First-principles data

Formula & Space group & Functional & Remark & Result \\
\hline
Ga4La2Pt3Ru & P-4m2 & DFT-r2SCAN & - & states at the Fermi level per eV per atom of its element (La 5d) 0.66; states at the Fermi level per eV per atom of its element (La 4f) 0.086; states at the Fermi level per eV per atom of its element (Ru 4d) 0.44; states at the Fermi level per eV per atom of its element (Pt 5d) 0.20; states at the Fermi level per eV per atom of its element (Ga 4s) 0.043; states at the Fermi level per eV per atom of its element (Ga 4p) 0.43 \\
Sr4Ir2In3 & C2/m & DFT-r2SCAN & - & volume 29.7 Å³/atom \\
C2H15MgNO11S & P-1 & r²SCAN+rVV10 & - & energy above hull 35 meV/atom; cohesive energy 4.11 eV/atom; density 1.87 g/cm³ \\
C2H4CdIN5 & P21/c & r²SCAN+rVV10 shifted to the HSE06 gap & - & refractive index at long wavelengths 1.79; electronic permittivity 3.22; refractive index at 589 nm 1.83; birefringence at long wavelengths 0.112; birefringence at 589 nm 0.120; Abbe number 32 \\
Bi2Na3S6Tm & C2/m & DFT-r2SCAN & - & nearest neighbours (Tm–S) 2.73 Å; nearest neighbours (Bi–S) 2.82 Å; nearest neighbours (Na–S) 2.89 Å \\
GeHoLi & P-62m & DFT-r2SCAN & metallic, and in good metals electrons carry most of the heat & bulk over shear modulus 1.23; longitudinal sound speed 4.50 km/s; transverse sound speed 2.81 km/s; mean sound speed 3.09 km/s; Debye temperature 340 K; minimum lattice thermal conductivity 0.76 W/(m K) \\
Ba3Rh4Zn2 & C2/m & DFT-r2SCAN & - & absorption of a small sphere in water (400 to 700 nm) 16 μm²/μm³; absorption of a small sphere in water (700 to 1350 nm) 4.3 μm²/μm³ \\
C14H18ClNO2 & P-1 & r²SCAN+rVV10 & - & electron mass (at 2° from a) 1.2 m_e; electron mass (at 10° from b) 5.8 m_e \\